Computed values

reactant-complex minimum on the gas-phase potential energy surface for the protolysis NbBr5 + HN(CH3)2 → Nb(N(CH3)2)Br4 + HBr, singlet; ωB97X-D3(BJ); H-Br distance (bond that the reaction forms) 2.78 Å; H-Br Mayer bond order (bond that the reaction forms) 0.00
saddle point for the gas-phase SiBr4 + H2O2 → SiBr3OOH + HBr protonolysis reaction, singlet path; ωB97X-D3(BJ); H-Br distance (forming bond) 1.77 Å; H-Br Mayer bond order (forming bond) 0.44